With HSE06-D3(BJ)//r2SCAN+rVV10, we obtain for the reaction [C2H5S]* + MoO2Cl2 → Cl* + [C2H5S]MoO2Cl at a full inhibitor layer of ethanethiol (bound by EtSH + OH* → C2H5S* + H2O; 4.5 per nm²) on amorphous Al₂O₃ with 7.2 OH/nm² (cell footprint 1.11 nm²) (remark: not checked against measurements; one patch of a glass that a learned potential made; the slab has a lower form) a transition-state level, with the zero of energy at the separated reactants of -0.61 eV, an activation barrier from the adsorbed state of 0.52 eV, a reaction energy with the products still adsorbed, referenced to the separated reactants of -1.28 eV and a net reaction energy with reactants and products at infinite separation of -0.18 eV.
Calculations on the reaction N-H* + Ru(EtCp)2 → N-Ru(EtCp)* + EtCpH (Ru(EtCp)2 = bis(ethylcyclopentadienyl)ruthenium) at a full inhibitor layer of butanoic acid (bound by nPrCOOH + NH2* → C4H7O2* + NH3; 4.3 per nm²) on a-Si₃N₄ slab terminated by NH₂ (4.3 nm⁻²) and NH (4.3 nm⁻²) (cell footprint 1.16 nm²) with HSE06-D3(BJ)//r2SCAN+rVV10 (remark: not checked against measurements; from a constrained structure, not a true saddle; its edge-sharing tetrahedra may be unusually reactive; one patch of a glass that a learned potential made; the slab has a lower form) yield a transition-state level, with the zero of energy at the separated reactants of 5.74 eV, an activation barrier from the adsorbed state of 6.56 eV and an E_TS(inhibited) − E_TS(uninhibited), each at its best site of 4.07 eV.
Calculations on the reaction [C2H3O2]* + Ru(C6H6)(chd) → [C2H3O2]Ru(C6H6)* + chd (Ru(C6H6)(chd) = (benzene)(1,3-cyclohexadiene)ruthenium) at a full inhibitor layer of acetic acid (bound by AcOH → C2H3O2* + ½ H2; 7.6 per nm²), less one molecule per cell, on Ru (0001), bare (cell footprint 1.57 nm²) with optB88-vdW//r2SCAN+rVV10 (remark: not checked against measurements; from a constrained structure, not a true saddle) yield a transition-state level, with the zero of energy at the separated reactants of 2.09 eV and an activation barrier from the adsorbed state of 2.76 eV.
Calculations on the reaction [C11H19O2]* + MoCl5 → Cl* + [C11H19O2]MoCl4 at a full inhibitor layer of 2,2,6,6-tetramethyl-3,5-heptanedione (enol) (bound by Hthd + OH* → C11H19O2* + H2O; 1.4 per nm²) on amorphous SiO2 with 4.1 OH per nm² (1.45 nm² cell) with HSE06-D3(BJ)//r2SCAN+rVV10 (remark: not checked against measurements; from a constrained structure, not a true saddle; one patch of a glass that a learned potential made; the reference layer relaxed to a lower form; the slab has a lower form) yield a transition-state level, with the zero of energy at the separated reactants of 3.29 eV and an activation barrier from the adsorbed state of 4.10 eV.
Calculations on the reaction [C6H6N]* + Ru(EtCp)2 → EtCp* + [C6H6N]Ru(EtCp) (Ru(EtCp)2 = bis(ethylcyclopentadienyl)ruthenium) at a full inhibitor layer of aniline (bound by aniline + OH* → C6H6N* + H2O; 4.2 per nm²) on amorphous HfO₂ with 6.7 OH/nm² (cell footprint 1.19 nm²) with rev-vdW-DF2//r2SCAN+rVV10 (remark: not checked against measurements; from a constrained structure, not a true saddle; one patch of a glass that a learned potential made) yield a transition-state level, with the zero of energy at the separated reactants of 5.12 eV and an activation barrier from the adsorbed state of 5.80 eV.
With optB88-vdW//r2SCAN+rVV10, we obtain for the reaction C2H3O2* + H2O → AcOH + OH* at a full inhibitor layer of acetic acid (bound by AcOH + OH* → C2H3O2* + H2O; 4.1 per nm²) on amorphous TiO₂ with 4.1 OH/nm² (cell footprint 1.46 nm²) (remark: r2SCAN+rVV10 missed its lab check on layers' densities and losses; one patch of a glass that a learned potential made) a transition-state level, with the zero of energy at the separated reactants of -0.68 eV, a reaction energy with the products still adsorbed, referenced to the separated reactants of -0.74 eV, a net reaction energy with reactants and products at infinite separation of 0.56 eV and an E_des of the gaseous product of 1.30 eV.
Calculations on the reaction AcOH → C2H3O* + O* + H* (in which further bonds part too; AcOH = acetic acid) on Mo (110), bare (cell footprint 1.12 nm²) with r2SCAN+rVV10 (remark: this method missed its lab check on barriers) yield a transition-state level, with the zero of energy at the separated reactants of -1.41 eV.
Calculations on the reaction AlMe3 → AlMe2* + Me* (AlMe3 = trimethylaluminium) at a full inhibitor layer of acetic acid (bound by AcOH → C2H3O2* + ½ H2; 6.7 per nm²), less one molecule per cell, on bare Cu(111) (1.48 nm² cell) with optB88-vdW//r2SCAN+rVV10 (remark: not checked against measurements; from a constrained structure, not a true saddle; the inhibitors move aside, over an unknown barrier; the true top may be higher) yield a transition-state level, with the zero of energy at the separated reactants of -0.19 eV, an activation barrier from the adsorbed state of 0.83 eV and an E_TS(inhibited) − E_TS(uninhibited), each at its best site of 0.36 eV.